Calculated properties

Q: What does HSE give for interstitial H in zinc-blende GaAs in F-43m (charge 0, spin 1/2, about C3v symmetry, nucleus: As with 4 Ga at 2.43 to 2.46 Å, 3.63 Å from the atom with the most spin, mean of 3 alike) (remark: this charge is never the stable one; the isotropic part lacks core polarization; in a test radical the isotropic part was over 25% off the all-electron value)?
A: The isotropic hyperfine coupling to arsenic-75 is 55.8 MHz and the b(⁷⁵As) (anisotropic hf term, A∥ = a + 2b) is -1.20 MHz.